Computed values

alpha-aluminium oxide, N on the O site, net spin 0 μB at charge +3 and 1 μB at charge +2
functional: r²SCAN
remark: it has rearranged away from the named sites; one charge would lose its carrier to a band; such barriers missed their lab check, and real ones can be far lower
classical barrier to hole trapping by the defect in charge state +2, from configuration-coordinate curves: 0.89 eV

HfO2 [Pca21], Sr on Hf's site, net spin 0 μB at charge 0 and 1 μB at charge -1
functional: DD-r2SCAN
remark: a lower electronic state was found; one charge is never the lowest (negative U); such barriers missed their lab check, and real ones can be far lower
classical barrier to hole trapping by the defect in charge state -1, from configuration-coordinate curves: 0.21 eV

wurtzite aluminium nitride, vanadium on the Al site, net spin 0 μB at charge +2 and 1 μB at charge +1
functional: DD-r2SCAN
remark: such barriers missed their lab check, and real ones can be far lower
classical barrier to hole trapping by the defect in charge state +1, from configuration-coordinate curves: 0.22 eV
E_b (Marcus), hole capture, q = +1: 0.19 eV

monoclinic ZrO2 [P21/c], Se on O's site, on the O site with 3 Zr neighbours at a mean 2.09 Å, net spin 0 μB at charge 0 and 1 μB at charge -1
functional: HISS
remark: from an extrapolated curve; such barriers missed their lab check, and real ones can be far lower
classical activation energy for electron capture at charge 0, from the CC diagram: 0.06 eV
Marcus barrier height for electron trapping at the defect with charge 0: 0.07 eV

3C-carborundum, Zn on the Si site, net spin 1 μB at charge -1 and 0 μB at charge -2
functional: HSE06
remark: such barriers missed their lab check, and real ones can be far lower
classical activation energy for electron capture at charge -1, from the CC diagram: 0.12 eV
Marcus barrier height for electron trapping at the defect with charge -1: 0.18 eV
E_b (Marcus), hole capture, q = -2: 0.60 eV

rutile (titanium(IV) oxide), Ni on the Ti site, net spin 0 μB at charge 0 and 1 μB at charge -1
functional: HSE06
remark: the same atoms are lower as another defect; the spin is unsure; a lower electronic state was found; depends on the cell's size; the host also self-traps holes; such barriers missed their lab check, and real ones can be far lower
classical barrier to hole trapping by the defect in charge state -1, from configuration-coordinate curves: 0.09 eV
E_b (Marcus), hole capture, q = -1: 0.09 eV

diamond-cubic Ge [Fd-3m], Al on Ge's site next to In on Ge's site, net spin 1 μB at charge -1 and 0 μB at charge -2
functional: r²SCAN
remark: the pair isn't bound at some charges; from an extrapolated curve; such barriers missed their lab check, and real ones can be far lower
classical barrier to hole trapping by the defect in charge state -2, from configuration-coordinate curves: 0.50 eV

tetragonal strontium titanium oxide [No. 140], Cd on the Ti site, net spin 1 μB at charge +1 and 0 μB at charge 0, in a metastable form at charge 0
functional: HSE06
remark: depends on the cell's size; may include a distortion of the host itself; such barriers missed their lab check, and real ones can be far lower
classical activation energy for electron capture at charge +1, from the CC diagram: 0.28 eV

β-trisilicon tetranitride [No. 176], Ge on the Si site complexed with Ge on the Si site, net spin 0 μB at charge 0 and 1 μB at charge -1
functional: r²SCAN
remark: one charge is never the lowest (negative U); the pair isn't bound at some charges; such barriers missed their lab check, and real ones can be far lower
classical barrier to hole trapping by the defect in charge state -1, from configuration-coordinate curves: 2.15 eV

monoclinic gallia, Au on the Ga site, on the Ga site with 6 O neighbours at a mean 2.00 Å, net spin 0 μB at charge 0 and 1 μB at charge -1
functional: DD-r2SCAN
remark: such barriers missed their lab check, and real ones can be far lower
classical activation energy for electron capture at charge 0, from the CC diagram: 0.02 eV
Marcus barrier height for electron trapping at the defect with charge 0: 0.02 eV

hafnon (hafnium(IV) silicate), Cu on the Hf site, net spin 3 μB at charge 0 and 2 μB at charge -1
functional: r²SCAN
remark: the same atoms are lower as another defect; the spin is unsure; from an extrapolated curve; such barriers missed their lab check, and real ones can be far lower
classical barrier to hole trapping by the defect in charge state -1, from configuration-coordinate curves: 0.02 eV
E_b (Marcus), hole capture, q = -1: 0.03 eV

ordered Hf0.5Zr0.5O2 [No. 7], interstitial H atom complexed with Al on the Zr site, net spin 1 μB at charge -1 and 0 μB at charge -2, in a metastable form at charge -1
functional: HISS
remark: one charge is never the lowest (negative U); the host also self-traps holes; such barriers missed their lab check, and real ones can be far lower
classical barrier to hole trapping by the defect in charge state -2, from configuration-coordinate curves: 0.23 eV
E_b (Marcus), hole capture, q = -2: 0.06 eV